We ran DFT-PBE on monoclinic Rb3GaP2 (space group C2/c) and found that its CBM effective mass is 0.32 mₑ. We ran DFT-r2SCAN on a sheet of SnSSe (-1.2% biaxial strain in its plane) (remark: doubtful) and found that its valence band maximum below the vacuum level is 6.26 eV. We ran MACE-MPA-0 (machine-learned potential) on cubic lanthanum aluminium oxide (-1.5% [110] uniaxial strain) and found that its strain energy per atom is 2.563 meV atom⁻¹ and its applied uniaxial stress (σ > 0 for tension) is -4.964 GPa. We ran DFT-PBE on Zr2CAl MAX phase (space group P63/mmc) and found that its N(E) within ~0.2 eV of EF is 0.327 states/eV per atom. When orthorhombic perovskite potassium metaniobate (starting from the Pm structure) is calculated with GW (G0W0 from PBE), the theoretical band gap is 3.50 eV. When tetragonal ordered Ta0.5Nb0.5Ir (space group P4/mmm) (under biaxial strain of +1.6% in the (001) plane) is calculated with DFT-PBEsol, the out-of-plane strain normal to (001) is -1.303 %. When orthorhombic GaB5N4P2 (space group Amm2) is calculated with GFN1-xTB (tight binding), the volume is 12.9 Å^3/atom. We ran DFT-PBEsol on hexagonal manganous sulfide (space group P63/mmc) (pressurized to 7.5 GPa) and found that its cell parameter a is 3.202 Å, its c is 5.526 Å, its density is 5.890 g/cm³ and its mean nearest-neighbour (NN) spacing is 2.308 Å. Measurements on MnS (alabandite, Fm-3m) at ambient pressure find a density of 4.05 g/cm³ (given as specific gravity, natural mineral). We ran DFT-PBEsol on monoclinic In5AlP4As2 (space group Cm) (under biaxial strain of +3% in the (001) plane) and found that its longest As–neighbour distance in the first coordination sphere is 2.655 Å and its out-of-plane strain normal to (001) is -1.730 %. When cubic ordered Si0.5Sn0.5 (space group Fm-3m) is calculated with LDA (VWN), the N(E) within ~0.2 eV of EF is 0.532 states/eV per atom and the average Fermi velocity is 12.81 10⁵ m/s. When tetragonal thorium digermanide (space group I41/amd) is calculated with revTPSS, the N(E) within ~0.2 eV of EF is 0.553 states/eV per atom. When ZrSnS4 (space group P2/m) is calculated with r²SCAN+rVV10 (remark: doubtful: it includes the strain energy of another functional's geometry), the formation energy is -1.15 eV atom⁻¹.